Simulation summary

monoclinic LaY2Ta3O12 [C2/c] | r2SCAN meta-GGA (remark: without LO-TO splitting) | highest optical phonon frequency at Γ 830 1/cm
chalcopyrite GaAlAs2 [I-42d] | HSEsol (remark: without LO-TO splitting) | highest optical phonon frequency at Γ 373 1/cm
AgAuGa2S4 [Pbam] | r2SCANh (remark: without LO-TO splitting) | highest optical phonon frequency at Γ 400 1/cm
monoclinic LaCdGaTiO6 [Pc] | r2SCANh (remark: without LO-TO splitting) | highest optical phonon frequency at Γ 771 1/cm